Compound  Symmetry  System  Theory  Remark  Refractive index  n_max − n_min  experiment
KIO4  I41/a  -  HSE06+D3  of the electrons alone, at long wavelengths  1.60  0.0248  refractive index 1.6205 (tetragonal, at 589 nm)
chalcopyrite GaAgS2  I-42d  -  revPBE+D3  of the electrons alone, at long wavelengths  2.64  0.0796  refractive index 2.4 (chalcopyrite), size of the birefringence 0.054 (at 10600 nm)
Ga2CoO4  Imma  -  HSEsol  of the electrons alone, at long wavelengths  1.98  0.0211  Ga2CoO4 (spinel, Fd-3m): refractive index 1.98 (single crystal, at 800 nm, ellipsometry)
CaTe2O5  P21/c  on the r2SCAN+rVV10 structure  DFT-r2SCAN  of the electrons alone, at long wavelengths  1.91  0.163  -